Calculated properties

According to LDA, BaScB2O6 (R-3) (+2% uniaxial strain along [1-100]) has a density of states within about 0.2 eV of the Fermi energy of 0.491 states/eV per atom.
At the r2SCAN level, V5RhIn2 intermetallic (P-4m2) shows a density of states within about 0.2 eV of the Fermi energy of 0.625 states/eV per atom.
According to LDA, Hf3Pt2CoAl3 intermetallic (P-62m) has a density of states within about 0.2 eV of the Fermi energy of 0.545 states/eV per atom.
At the PBEsol level, Sn6SiC (P3m1) shows a density of states within about 0.2 eV of the Fermi energy of 0.315 states/eV per atom.
At the vdW-DF-cx level, Pt5SnSb (P4/mmm) shows a density of states within about 0.2 eV of the Fermi energy of 0.435 states/eV per atom.
At the r2SCAN level, Nb2Ga intermetallic (I4/mmm) (with the lattice vectors of Nb2Sn) shows a density of states within about 0.2 eV of the Fermi energy of 1.023 states/eV per atom, a Fermi velocity averaged over the Fermi surface of 2.539 10⁵ m/s, a Hill-averaged Poisson ratio of 0.309, a longitudinal acoustic velocity (polycrystalline average) of 4.602 km/s, a polycrystalline shear wave velocity of 2.420 km/s and a ΘD (elastic) of 301.3 K.
At the HSEsol level, ZrTaSnSe6 (zirconium tantalum tin selenide) (Cm) shows a density of states within about 0.2 eV of the Fermi energy of 0.198 states/eV per atom.
According to BEEF-vdW, LiIr2AgO6 (R3) (+1% uniaxial strain along [11-20]) has a density of states within about 0.2 eV of the Fermi energy of 0.659 states/eV per atom.
At the LDA level, Hf6CuTeSe (P-6) shows a density of states within about 0.2 eV of the Fermi energy of 0.503 states/eV per atom.
According to r2SCAN, Hg2SnSiAs4 (I-42m) has a density of states within about 0.2 eV of the Fermi energy of 0.084 states/eV per atom.
At the r2SCAN+D3(BJ) level, VOH3 (Aem2) shows a density of states within about 0.2 eV of the Fermi energy of 0.203 states/eV per atom, a spin polarisation in the vicinity of the Fermi level of 100 % and a largest atomic spin magnetic moment of 1.883 μ_B.
At the GAM level, Cu5Sn intermetallic (Cmmm) (under 4 GPa pressure) shows a density of states within about 0.2 eV of the Fermi energy of 0.275 states/eV per atom.
According to r2SCAN, Au4B (R-3m) has a density of states within about 0.2 eV of the Fermi energy of 0.328 states/eV per atom.
According to LDA, Hg2PbS3 (mercury lead sulfide) (P-3m1) has a density of states within about 0.2 eV of the Fermi energy of 0.150 states/eV per atom.
According to PBEsol, CaCu4In intermetallic (F-43m) has a density of states within about 0.2 eV of the Fermi energy of 0.460 states/eV per atom.
At the HSE06 level, Ag5Mn2Sb (silver manganese antimonide) (I4/mmm) (with the lattice vectors of Pd5Mn2Sb) shows a density of states within about 0.2 eV of the Fermi energy of 0.312 states/eV per atom and a largest atomic spin magnetic moment of 4.422 μ_B.
At the vdW-DF-cx level, Ti2CoPtSi2 (titanium cobalt platinum silicide) (R3m) shows a density of states within about 0.2 eV of the Fermi energy of 0.640 states/eV per atom.
At the LDA level, Ta2MnNi (P4/mmm) shows a density of states within about 0.2 eV of the Fermi energy of 0.927 states/eV per atom and a Fermi velocity averaged over the Fermi surface of 3.252 10⁵ m/s.
At the LDA level, CrFe2Rh intermetallic (I4/mmm) (remark: doubtful) shows a density of states within about 0.2 eV of the Fermi energy of 1.331 states/eV per atom, a Fermi velocity averaged over the Fermi surface of 2.524 10⁵ m/s, a spin polarisation in the vicinity of the Fermi level of 0.25 % and a largest atomic spin magnetic moment of 1.497 μ_B.
According to PBEsol, theta-TaN (P-6m2) (-3.6% biaxial strain parallel to (10-10), zero out-of-plane strain) has a density of states within about 0.2 eV of the Fermi energy of 0.046 states/eV per atom, a strain energy per atom of 87.71 meV/atom and an average in-plane stress (tensile positive) of -39.95 GPa.
At the AM05 level, Ag9Cu intermetallic (P4/m) (-3% biaxial strain parallel to (100)) shows a density of states within about 0.2 eV of the Fermi energy of 0.266 states/eV per atom.
At the AM05 level, AuVS2 (gold vanadium sulfide) (R-3m) shows a density of states within about 0.2 eV of the Fermi energy of 0.507 states/eV per atom and a Fermi velocity averaged over the Fermi surface of 3.408 10⁵ m/s.
At the HSE06 level, Cd4SnSTe2Se2 (C2/m) shows a density of states within about 0.2 eV of the Fermi energy of 0.072 states/eV per atom.
According to HISS, Mg5Zn (Amm2) has a density of states within about 0.2 eV of the Fermi energy of 0.307 states/eV per atom.